Computed values

Y3SnC in Pm-3m by r²SCAN, with independent particles -> Im(ñ) of the film at 193 nm 1.55, n_film(193 nm) 1.06, thickness for OD 3 at 193 nm 72 nm
MAX-phase CGaV2 by r²SCAN -> calculated density 6.48 g/cc, energy above the convex hull of competing phases -58 meV/atom, cohesive energy of the solid 5.54 eV/atom, DOS at E_F 0.58 per eV per atom [expt.: density = 6.39 g/cm³ (theoretical density from lattice parameters)]
B3O6Sc in Ibam by r²SCAN -> ΔH_f -2.85 eV/atom
Al3BN4 in Cm by the Bethe-Salpeter equation (on r²SCAN's bands) -> S_1 exciton binding energy (BSE) 0.312 eV, oscillator strength f of the lowest-energy bright exciton, maximized over light polarization 2.6 per nm³, total oscillator strength f_tot of the first bright exciton 0.88 per nm³, E(first non-dark singlet) − E(S_1) 0.000 meV, E(first bright exciton) − E(S_1) 0.000 meV
Cd2HgS3 in Cc by r²SCAN -> electronic dielectric permittivity ε_el (r2SCAN meta-GGA) 6.55
jacobsite (manganese ferrite), temperature: 300 by Boltzmann equation in r²SCAN+U (remark: without scattering by spins) -> mean phonon thermal conductivity κ_ph at room temperature calculated using r2SCAN with a Hubbard U correction 17.52 W/m·K, smallest principal value of the lattice thermal conductivity tensor at room temperature from the Boltzmann transport equation with r²SCAN+U 17.52 W/m·K, lattice thermal conductivity anisotropy κ_max/κ_min at room temperature (r2SCAN+U, BTE) 1.00
Cu2SiTe4Zn in I-4, temperature: 300 by r²SCAN -> κ_ph ∥ c (300 K, BTE, r2SCAN) 7.73 W/m·K
ZrV2Te4 in C2/m by r²SCAN+rVV10 -> luminous transmittance in daylight (10 nm film) 42 %, localized surface plasmon resonance quality factor −ε_1/ε_2 at 633 nm 0.00, reflectance R at λ = 633 nm 34 %, ΔR between polarizations at 633 nm 0 points, ⟨ε_2^inter⟩ (λ = 800–2500 nm) 13.3, average C_abs/V of a small sphere in water (λ = 700–1350 nm) 5.2 μm² per μm³
Al4O8Sn in C2/m by Boltzmann equation in the hybrid HSE06 -> relative coherence contribution to the lattice thermal conductivity at room temperature (HSE06) 2.30 %, max-to-min anisotropy ratio of the phonon thermal conductivity at room temperature from HSE06 BTE calculations 2.21, lowest directional lattice thermal conductivity at room temperature from the Boltzmann transport equation with HSE06 13.49 W/m·K, mean fractional phonon linewidth ⟨Γ/ω⟩ at room temperature from HSE06 1.0 %, direction-averaged lattice thermal conductivity κ_lat at room temperature from the HSE06 phonon BTE 20.22 W/m·K
BaAuSi in P-6m2 by r²SCAN -> volume per atom 27.2 Å^3/atom
Laves phase Bi2Cs in Fd-3m by r²SCAN+rVV10 -> calculated density 8.05 g/cc, energy above the convex hull of competing phases -42 meV/atom, cohesive energy of the solid 2.36 eV/atom, DOS at E_F 0.43 per eV per atom
FKNb4O5 in P4/mmm by r²SCAN -> ΔH_f -2.55 eV/atom
yttrium scandium gallium garnet (YSGG) by r²SCAN -> calculated Kane energy at the minimum direct band gap 4.23 eV
CdMg2Se5Zn2 in Cmc2_1 by r²SCAN+rVV10 -> magnetization M 0.00 μB/atom
NbSSe in P-3m1 by r²SCAN+rVV10 -> smallest principal plasma frequency ħω_p 1.18 eV, ratio of the second-largest to the largest principal plasma energy 1, flat-surface solar absorptance 67 %, luminous transmittance in daylight (10 nm film) 49 %, localized surface plasmon resonance quality factor −ε_1/ε_2 at 633 nm 0.00, reflectance R at λ = 633 nm 31 %
D019 MoRh3 by r²SCAN, intrinsic part, bands filled at 300 K -> r²SCAN intrinsic SHC for a spin current polarized along its flow direction 158 ħ/e S/cm, r2SCAN SHC 164 ħ/e S/cm